Relaxed structures from a DFT study of interstitial O near the interface of HfO2/SiO2 on Si(001)

They can include metastable forms and reference structures, such as a clean host or a free molecule. Learned potentials proposed many of the starting structures, and made any amorphous part.

A periodic cell (H8Hf66O261Si244, charge -2), relaxed in HSE06:
579
Lattice="10.8885 10.8885 0 -10.8885 10.8885 0 1.0762 -0.3654 37.9438" pbc="T T T"
O -2.563 8.109 0.232
O -8.03 13.61 0.187
O 2.862 13.611 0.179
O -2.562 18.998 0.231
Si -1.42 9.261 0.26
Si -6.853 14.734 0.297
Si 4.04 14.734 0.286
Si -1.416 20.148 0.259
Si 1.599 1.722 0.432
Si 2.014 7.052 0.373
Si -6.777 9.385 0.428
Si 4.117 9.39 0.433
Si 1.603 12.61 0.427
Si 2.011 17.933 0.363
Si -3.682 6.968 0.498
Si -3.68 17.856 0.501
Si -1.704 3.567 0.622
Si -3.377 12.678 0.581
Si 7.511 12.676 0.576
Si -1.705 14.456 0.624
Si 0.251 8.145 1.544
Si 0.252 19.029 1.541
Si -8.053 10.936 1.626
Si 2.838 10.94 1.628
Si 3.031 5.46 1.72
Si -5.248 8.189 1.749
Si -2.398 10.899 1.716
Si 8.492 10.899 1.713
Si -5.21 13.665 1.666
Si 5.68 13.666 1.661
Si 3.032 16.346 1.713
Si -2.573 5.381 1.802
Si 5.642 8.189 1.751
Si -2.573 16.269 1.805
Si 0.105 2.758 1.864
Si 0.107 13.645 1.859
Si -1.095 6.791 2.992
Si -9.356 9.526 2.995
Si 1.534 9.529 2.997
Si -3.849 9.568 3.045
Si 7.042 9.569 3.044
Si -6.611 12.262 2.98
Si 4.28 12.265 2.979
Si -1.094 17.679 2.991
Si 1.565 4.157 3.068
Si -6.544 6.797 3.123
Si 4.346 6.798 3.126
Si 1.567 15.044 3.063
Si -1.102 1.287 3.192
Si -3.959 4.104 3.157
Si -1.1 12.176 3.193
Si -3.959 14.992 3.16
Si -2.536 2.703 4.433
Si 0.217 5.486 4.436
Si -7.973 8.186 4.381
Si -2.478 8.16 4.364
Si 2.916 8.188 4.382
Si -5.253 10.911 4.381
Si 5.637 10.912 4.379
Si -7.956 13.625 4.374
Si -2.535 13.592 4.434
Si 2.934 13.626 4.372
Si 0.219 16.373 4.434
Si -2.476 19.049 4.364
Si -5.242 5.464 4.53
Si -10.627 10.83 4.49
Si 0.263 10.831 4.492
Si -5.241 16.353 4.533
Si -1.152 4.087 5.764
Si 4.255 4.079 5.796
Si -3.827 6.832 5.795
Si 1.572 6.843 5.773
Si -6.6 9.539 5.753
Si -1.147 9.493 5.787
Si 4.291 9.541 5.753
Si -3.903 12.249 5.774
Si 6.986 12.248 5.774
Si -9.279 12.256 5.779
Si 1.612 12.258 5.779
Si -1.15 14.977 5.764
Si 4.255 14.967 5.795
Si -3.826 17.722 5.795
Si 1.571 17.73 5.773
Si -1.148 20.381 5.787
Si 0.216 2.724 7.121
Si 2.913 5.47 7.127
Si -5.224 8.187 7.127
Si 5.667 8.189 7.127
Si -7.934 10.903 7.15
Si -2.52 10.882 7.104
Si 2.957 10.905 7.149
Si 8.367 10.881 7.104
Si -5.247 13.616 7.131
Si 0.219 13.614 7.121
Si 5.64 13.614 7.129
Si 2.913 16.358 7.126
Si -2.493 5.444 7.153
Si 0.211 8.155 7.156
Si -2.491 16.335 7.153
Si 0.209 19.042 7.155
Si -1.171 1.358 8.463
Si -3.888 4.079 8.484
Si 1.562 4.112 8.477
Si -6.59 6.806 8.479
Si -1.142 6.802 8.523
Si 4.3 6.808 8.478
Si -9.316 9.526 8.485
Si -3.858 9.543 8.488
Si 1.576 9.528 8.484
Si 7.032 9.543 8.492
Si -1.167 12.248 8.461
Si -6.573 12.266 8.51
Si 4.319 12.264 8.512
Si -3.884 14.969 8.485
Si 1.565 15.001 8.478
Si -1.142 17.692 8.526
Si 2.955 2.783 9.823
Si -5.239 5.442 9.848
Si 5.653 5.445 9.848
Si -7.934 8.179 9.843
Si 2.957 8.181 9.843
Si 0.174 10.868 9.813
Si 11.058 10.864 9.814
Si -2.534 13.595 9.84
Si 8.346 13.591 9.839
Si 2.959 13.671 9.823
Si 0.211 5.438 9.871
Si -2.52 8.172 9.861
Si 8.368 8.172 9.868
Si -5.191 10.912 9.852
Si 5.698 10.909 9.858
Si 0.213 16.328 9.872
Si 1.562 1.377 11.053
Si 1.57 12.265 11.055
Si -1.209 4.082 11.175
Si -3.899 6.813 11.202
Si 1.59 6.82 11.196
Si 6.991 6.812 11.211
Si -6.531 9.535 11.177
Si -1.179 9.535 11.241
Si 4.361 9.53 11.185
Si -1.198 14.972 11.182
Si 1.589 17.707 11.201
Si 4.32 4.104 11.254
Si 9.707 9.535 11.251
Si -3.86 12.247 11.267
Si 7.027 12.244 11.276
Si 4.319 14.99 11.259
Si 0.166 2.649 12.405
Si -7.917 10.977 12.38
Si 2.973 10.971 12.385
Si 0.185 13.542 12.411
Si -2.555 5.456 12.557
Si 2.97 5.519 12.584
Si -5.206 8.182 12.609
Si 0.223 8.171 12.553
Si 5.684 8.177 12.623
Si -5.206 13.62 12.64
Si -2.545 16.346 12.563
Si 2.967 16.404 12.589
Si 0.224 19.059 12.56
Si -2.555 10.848 12.668
Si 8.328 10.844 12.685
Si 5.676 13.613 12.65
Si 1.524 4.046 13.662
Si -9.217 9.608 13.717
Si 1.674 9.598 13.718
Si 1.538 14.929 13.693
Si -1.158 6.816 13.899
Si -6.61 12.21 13.906
Si -1.093 12.203 13.889
Si 4.278 12.195 13.921
Si 9.783 12.209 13.905
Si -1.151 17.704 13.912
Si -6.636 6.928 14.024
Si 4.255 6.917 14.037
Si -3.871 15.003 14.014
Si 7.008 15.009 14.015
Si -3.883 9.482 14.12
Si 7.004 9.474 14.143
Si 2.615 2.536 15.03
Si 0.048 5.181 15.032
Si 0.048 16.064 15.048
Si 0.565 0.189 15.134
Si 0.559 11.062 15.133
Si 2.62 13.403 15.061
Si -2.165 2.962 15.174
Si -7.603 8.787 15.192
Si 3.27 8.766 15.207
Si -5.785 10.41 15.202
Si 5.093 10.392 15.225
Si -2.154 13.834 15.161
Si -5.044 5.773 15.298
Si 5.86 5.763 15.303
Si -2.648 7.849 15.429
Si 8.255 7.845 15.457
O 1.563 1.405 15.557
O -1.044 4.082 15.617
O 1.554 12.277 15.565
O -1.047 14.962 15.621
O -3.826 6.768 15.723
O 7.078 6.759 15.726
H 0.844 5.8 16.111
H 0.83 16.684 16.137
O 3.019 3.384 16.348
O 3.03 14.205 16.405
O 0.307 10.242 16.523
O -2.675 13.033 16.48
O 8.185 13.085 16.506
O 0.327 21.142 16.528
O 2.456 8.636 16.645
H -5.501 10.833 16.602
H 5.378 10.825 16.621
O 5.135 5.411 16.706
O 5.101 16.328 16.702
O 2.509 19.564 16.657
O -1.977 8.115 16.901
O -1.961 18.985 16.933
Si 1.281 9.373 17.517
Si 1.298 20.264 17.511
O -4.432 14.373 17.762
O 6.482 14.481 17.817
Si 2.587 3.416 17.91
O -0.828 5.955 17.939
Si -3.029 13.588 17.966
Si 7.867 13.655 17.996
Si 2.573 14.282 17.961
O -0.842 16.82 17.979
O 1.08 4.036 18.066
O 1.057 14.891 18.069
Si -5.544 15.504 18.094
Si 5.312 15.557 18.105
Si -1.118 7.532 18.166
O 0.308 8.29 18.213
Si -1.084 18.407 18.192
O 0.36 19.138 18.177
O -1.655 3.538 18.434
O -1.687 14.389 18.428
O -8.243 12.797 18.456
O 3.849 4.19 18.584
Si -0.38 4.547 18.629
O 1.983 10.295 18.628
O 2.653 12.815 18.595
O 3.825 15.113 18.601
Si -0.407 15.394 18.643
O -8.926 10.284 18.664
O -3.423 12.397 18.951
O 7.468 12.499 19.007
O 6.043 5.459 19.265
O -4.946 5.576 19.28
Si 2.054 11.646 19.524
Si -8.825 11.693 19.465
O -1.951 7.733 19.562
O -1.831 18.679 19.614
O 0.569 1.32 19.843
O 0.531 12.104 19.863
O 4.27 8.024 20
O -4.26 10.093 19.953
O 6.652 10.187 19.95
O -0.198 4.787 20.198
Si -3.378 11.438 20.244
O -0.216 15.605 20.212
Si 7.543 11.486 20.262
O -1.793 11.119 20.439
O 9.147 11.191 20.405
Si -4.513 5.208 20.805
O -7.931 11.563 20.79
Si -4.513 16.018 20.818
O 2.893 11.462 20.876
Si -0.483 1.07 21.023
O -3.083 4.523 21.055
Hf 5.788 8.802 21.099
Si -0.509 11.865 21.054
O -3.087 15.332 21.104
Si 3.353 7.471 21.233
Si -1.733 7.983 21.161
Si -1.783 18.886 21.234
O 3.273 5.844 21.299
Hf -4.911 8.824 21.303
O -5.658 15.023 21.415
O 5.252 15.097 21.433
O 6.336 6.589 21.514
O -4.496 6.682 21.491
O 1.894 8.032 21.525
O -0.488 8.854 21.453
O -3.845 12.11 21.623
O -6.761 8.239 21.743
O 7.125 12.14 21.666
O 3.197 16.675 21.662
O -0.667 19.86 21.739
Hf -1.201 4.494 21.82
Hf -1.215 15.334 21.842
O -0.842 2.45 21.87
O 7.707 8.521 21.929
O -0.847 13.265 21.873
O -1.622 6.582 22.024
O -3.027 8.596 22.012
O -1.622 17.45 22.035
O 2.793 3.266 22.11
Si 3.806 4.521 22.05
O 1.545 18.676 22.089
O 2.845 14.061 22.178
Si 3.859 15.295 22.194
O 0.207 0.325 22.285
O 0.13 11.078 22.319
Si 2.998 18.132 22.319
O 4.331 8.116 22.379
O -5.482 10.276 22.579
O 5.23 10.391 22.555
Hf -7.773 12.009 22.708
Hf 3.201 11.872 22.801
Hf 0.893 9.089 22.856
O 0.379 4.87 23.126
O 0.369 15.706 23.133
Hf 0.69 20.168 23.116
O -8.273 10.039 23.232
Hf -3.314 6.689 23.333
Hf 7.504 6.665 23.311
O 2.614 9.978 23.35
Hf 6.517 11.735 23.501
Hf -4.323 11.77 23.524
O -6.041 12.837 23.581
O 4.889 12.912 23.587
O 1.598 1.899 23.69
O 3.754 4.806 23.693
O 1.586 12.692 23.69
O -4.419 5.059 23.821
O 3.821 15.546 23.843
O -4.453 15.913 23.84
Hf -0.444 1.602 23.92
O -2.034 4.908 23.932
Hf -0.45 12.417 23.918
O -2.053 15.76 23.945
O -5.029 7.658 24.008
O -2.512 12.91 23.981
O 8.426 12.92 24.01
O 3.334 18.178 23.993
Hf 1.864 3.92 24.133
Hf 1.827 14.706 24.138
O 5.982 7.61 24.245
Hf 4.461 9.117 24.19
Hf -6.476 9.27 24.151
O 0.649 7.797 24.418
O 3.444 7.288 24.466
O 0.576 18.751 24.636
Hf -0.449 6.078 24.714
O 10.674 10.676 24.715
Hf -0.487 16.942 24.699
O -2.152 7.482 24.782
O -0.345 10.684 24.776
O -2.142 18.337 24.767
O -4.671 10.181 24.891
O 6.27 10.163 24.861
Hf 4.979 5.954 24.997
Hf -3.418 14.529 25.017
Hf 7.496 14.516 24.993
Hf 5.027 16.855 24.967
O -7.178 11.204 25.114
O 3.709 11.305 25.107
O 0.114 3.107 25.233
O 0.103 13.96 25.232
O 1.36 16.399 25.427
O 1.355 5.515 25.492
O -4.33 12.574 25.531
O 6.563 12.589 25.516
Hf -6.367 13.085 25.725
Hf 4.525 13.133 25.7
O 2.716 3.065 25.848
O 2.691 13.942 25.878
O -5.348 14.883 25.914
O 5.59 14.954 25.929
Hf 2.229 7.345 26.018
O -7.199 8.78 26.037
Hf 2.129 18.219 25.989
O 3.8 8.897 26.233
O -4.21 6.331 26.321
O 6.71 6.244 26.374
O 8.632 9.805 26.491
O 3.737 16.94 26.49
O -1.105 6.05 26.603
O 3.768 5.964 26.611
O -2.289 9.772 26.555
O -1.108 16.891 26.593
Hf 8.289 7.578 26.746
Hf 6.844 10.655 26.716
Hf -2.589 7.612 26.78
O 1.254 9.135 26.848
Hf -0.354 10.471 26.764
Hf 10.534 10.479 26.765
Hf -4.053 10.672 26.752
O 1.477 0.825 26.881
O -2.909 3.783 26.895
Hf -7.875 10.482 26.934
Hf 3.03 10.555 26.947
O 1.419 11.71 26.868
O -2.944 14.64 26.934
O 1.264 20.041 26.87
O -0.943 1.504 27.035
Hf 0.938 2.77 27.12
O -0.978 12.386 27.074
Hf 0.901 13.635 27.124
O -6.217 11.813 27.383
O 4.679 11.878 27.376
O 6.564 8.835 27.566
O -4.416 8.864 27.573
Hf -4.398 4.951 27.862
Hf -4.397 15.824 27.918
O 1.906 17.798 28.05
O -0.931 18.825 28.017
O -0.932 7.941 28.053
O -0.511 3.943 28.197
O 1.988 6.963 28.154
O -3.647 12.04 28.202
O 7.261 12.047 28.16
O -0.519 14.821 28.213
O 2.23 3.805 28.338
O 2.221 14.686 28.317
Hf -2.035 13.408 28.393
Hf 8.862 13.413 28.362
Hf 3.367 5.507 28.543
O -2.883 6.187 28.541
O -5.992 14.572 28.503
O 4.892 14.608 28.459
Hf 3.356 16.373 28.472
O -2.864 17.049 28.577
Hf -0.948 5.887 28.738
Hf -0.94 16.765 28.727
O -5.698 6.425 28.835
O 5.218 6.419 28.905
O -8.132 9.707 28.891
O 2.697 9.805 28.915
O -0.29 10.349 28.88
O 10.607 10.348 28.855
Hf 0.818 8.537 28.974
Hf 0.804 19.414 28.961
Hf -5.311 12.784 29.213
Hf 5.584 12.796 29.166
O 0.898 1.886 29.393
Hf -5.135 8.353 29.391
Hf 5.77 8.361 29.371
O 0.901 12.778 29.4
O -3.615 14.355 29.444
O 7.276 14.368 29.396
O 5.382 10.498 29.618
O -5.509 10.487 29.677
O -7.176 12.398 29.931
O 3.732 12.428 29.92
O 0.151 6.945 30.129
O 0.161 17.843 30.119
Hf 2.342 2.975 30.214
Hf 2.343 13.875 30.194
O -1.649 12.761 30.292
O 9.232 12.764 30.26
O 2.879 5.085 30.432
O -3.528 8.228 30.389
O 7.366 8.247 30.387
O 2.879 16.018 30.371
Hf -7.304 10.37 30.536
Hf 3.602 10.395 30.53
Hf -0.017 11.381 30.58
Hf 10.87 11.387 30.572
O -1.366 4.633 30.786
O -1.359 15.521 30.793
O -6.483 8.486 30.917
O 4.411 8.508 30.9
O 0.87 9.36 30.901
O 0.88 20.26 30.878
O 5.849 13.388 31.245
O -5.052 13.379 31.275
Hf -2.975 14.127 31.406
Hf 7.905 14.13 31.379
O 1.93 0.84 31.63
O 1.942 11.731 31.621
O 1.048 3.674 31.692
O 1.069 14.588 31.684
Si 7.702 8.427 31.948
Si -0.318 4.485 31.992
Si -3.186 8.42 31.951
Si -0.308 15.381 31.992
O 3.485 3.373 32.112
O -3.82 4.926 32.102
Hf 0.255 7.857 32.125
O 3.511 14.296 32.065
O -3.812 15.812 32.12
Hf 0.26 18.756 32.121
O -1.734 7.85 32.22
O -1.727 18.756 32.211
O 2.387 7.207 32.267
O -3.431 9.962 32.345
O 7.453 9.968 32.346
O -1.014 10.995 32.301
O 9.87 11.002 32.284
O 2.391 18.112 32.267
Hf 2.509 16.086 32.446
Hf 2.492 5.177 32.474
Si -6.075 13.479 32.537
Si 4.823 13.493 32.508
O 0.341 5.805 32.633
O 0.344 16.709 32.625
O -7.687 9.839 32.724
O 3.216 9.845 32.726
O -3.078 12.608 32.674
O 7.811 12.616 32.653
O -4.386 7.598 32.776
O 6.508 7.598 32.77
Hf 4.049 7.954 32.94
Si -2.479 11.146 32.942
Si 8.406 11.155 32.932
O -6.649 12.003 32.926
O 4.24 12.022 32.899
O 4.735 5.957 32.97
Hf -6.832 7.959 32.955
Si -8.159 11.36 33.011
Si 2.736 11.363 33.004
O 4.733 16.847 32.963
O -1.104 3.588 33.125
Si -4.509 5.948 33.104
Si 6.38 5.951 33.11
O -1.086 14.474 33.125
O 0.296 8.701 33.938
O -5.467 14.189 33.877
O 5.422 14.193 33.858
O 0.296 19.594 33.935
O 1.914 0.779 34.339
O 1.92 11.673 34.33
O 2.436 5.212 34.447
O 2.436 16.103 34.419
O -3.698 5.845 34.523
O -3.703 16.743 34.532
O -2.625 10.956 34.571
O 8.269 10.969 34.561
Si -0.898 3.437 34.769
O 3.421 7.636 34.823
Si -0.894 14.323 34.77
O 3.422 18.519 34.83
O 0.622 2.879 35.135
O 0.627 13.769 35.139
O -1.259 4.904 35.335
O -1.624 7.455 35.277
O -2.081 13.389 35.306
O 8.802 13.396 35.31
O -1.263 15.79 35.332
O -1.623 18.343 35.274
O 3.485 2.517 35.38
Si 2.454 6.475 35.442
Si -0.129 8.132 35.367
O 3.488 13.412 35.369
Si -5.78 13.671 35.395
Si 5.11 13.675 35.379
Si 2.451 17.353 35.431
Si -0.128 19.019 35.363
Si 1.954 1.941 35.47
Si -2.406 6.057 35.489
O 6.204 12.461 35.538
Si 1.959 12.832 35.465
Si -2.407 16.946 35.491
Si -3.072 12.13 35.577
Si 7.815 12.134 35.573
O -4.683 12.459 35.553
O 0.95 6.998 35.764
O 0.947 17.879 35.751
O -0.092 9.216 36.617
O -5.458 14.675 36.646
O 5.434 14.675 36.633
O -0.086 20.1 36.614
O 1.87 1.242 36.934
O 2.883 5.909 36.913
O 1.879 12.128 36.928
O 2.877 16.786 36.904
O -3.037 6.004 36.99
O -3.032 16.89 36.993
O -2.743 11.669 37.085
O 8.139 11.668 37.081
H -0.138 3.635 37.245
H -5.054 9.594 37.164
H 5.84 9.597 37.168
H -0.142 14.523 37.245
O -6.786 7.89 37.907
O 4.105 7.897 37.915
